First-principles data

SrCd$_{3}$Br$_{8}$ (R$\bar{3}$m, #166) by r2SCAN+rVV10 shifted to the HSE06 gap -> onset of direct absorption at 1 per μm 4.10 eV, theoretical onset above band gap 0.14 eV, onset of direct absorption at 10 per μm 4.98 eV, direct absorption at 589 nm 0.00 per μm, efficiency of an ideal solar cell 0.5 μm thick by direct absorption 0.0 %
monoclinic Ac2FeSnO6 (P21/c) by r2SCAN+U shifted to the HSE06 gap -> onset of direct absorption at 1 per μm 4.41 eV, theoretical onset above band gap 1.79 eV, onset of direct absorption at 10 per μm 4.89 eV, direct absorption at 589 nm 0.00 per μm, efficiency of an ideal solar cell 0.5 μm thick by direct absorption 0.3 %
Fr3P2Cl9 (P-3m1) by r2SCAN+rVV10 shifted to the HSE06 gap -> onset of direct absorption at 1 per μm 2.95 eV, theoretical onset above band gap 0.09 eV, onset of direct absorption at 10 per μm 3.19 eV, direct absorption at 589 nm 0.00 per μm, efficiency of an ideal solar cell 0.5 μm thick by direct absorption 4.9 %
CaTi2O4-type MgAl$_{2}$O$_{4}$ by r2SCAN shifted to the HSE06 gap -> onset of direct absorption at 1 per μm 7.25 eV, theoretical onset above band gap 0.12 eV, onset of direct absorption at 10 per μm 8.24 eV, direct absorption at 589 nm 0.00 per μm, efficiency of an ideal solar cell 0.5 μm thick by direct absorption 0.0 %